DFT results

| Compound | Symmetry | Case | Theory | Remark | Result |
|---|---|---|---|---|---|
| TiSi₅C₆ | P3m1 | - | DFT (r2SCAN) | - | lowest optical phonon frequency at Γ (imaginary shown as negative) 85.84 cm-1 |
| LiYSe2 | I41/amd | on the lattice of LiYS2 | DFT-PBEsol | - | lowest optical phonon frequency at Γ (imaginary shown as negative) 71.88 cm-1 |
| hexagonal WN | P6̄m2 | +2% biaxial strain in the (10-10) plane | SevenNet-0 (machine-learned potential) | - | lowest optical phonon frequency at Γ (imaginary shown as negative) 217.0 cm-1 |
| Cd₂Pb₂P₃Sb | C2 | - | DFT (r2SCAN) | - | lowest optical phonon frequency at Γ (imaginary shown as negative) 41.72 cm-1 |
| GeCu2O4 | Fddd | +2% biaxial strain in the (110) plane | hybrid DFT (HSE06) | - | lowest optical phonon frequency at Γ (imaginary shown as negative) 115.4 cm-1 |
| Ni₂In₃ | P3̄m1 | +2% biaxial strain in the (11-20) plane | DFT-PBEsol | - | lowest optical phonon frequency at Γ (imaginary shown as negative) 102.4 cm-1 |
| Heusler Fe₂GaV | - | - | DFT-PBEsol | - | lowest optical phonon frequency at Γ (imaginary shown as negative) 216.5 cm-1 |
| Ni₄SiAs₃ | P6̄m2 | - | PET-OMat-S (machine-learned potential) | - | lowest optical phonon frequency at Γ (imaginary shown as negative) 83.90 cm-1 |
| Ti₃IrCo₂ | P4/mmm | - | DFT (r2SCAN) | doubtful | lowest optical phonon frequency at Γ (imaginary shown as negative) 109.6 cm-1 |
| GaPS2Se2 | C2 | on the lattice of InPS2Se2 | DFT-PBEsol | - | lowest optical phonon frequency at Γ (imaginary shown as negative) 50.79 cm-1; mean clamped-ion dielectric constant 6.305; directionally averaged long-wavelength refractive index 2.511 |
| MgPdTe | F4̄3m | - | PET-OMat-S (machine-learned potential) | - | lowest optical phonon frequency at Γ (imaginary shown as negative) 102.8 cm-1 |
| InSiTe₃ | P3̄1m | -2.4% uniaxial strain along [1-100] | HSE06+D3 | - | lowest optical phonon frequency at Γ (imaginary shown as negative) 34.42 cm-1 |
| YNbSe4 | C2/c | - | DFT-PBEsol | - | lowest optical phonon frequency at Γ (imaginary shown as negative) 41.43 cm-1 |
| InGaPAs | Pmm2 | - | PET-OMAD-S (machine-learned potential) | - | lowest optical phonon frequency at Γ (imaginary shown as negative) 44.42 cm-1 |
| GeSi4C5 | Cm | - | PET-OMat-S (machine-learned potential) | - | lowest optical phonon frequency at Γ (imaginary shown as negative) 162.6 cm-1 |
| Pb₂Hg₃Te₅ | I4̄m2 | on the lattice of Cd2Hg3Te5 | DFT (r2SCAN) | - | lowest optical phonon frequency at Γ (imaginary shown as negative) -39.07 cm-1 |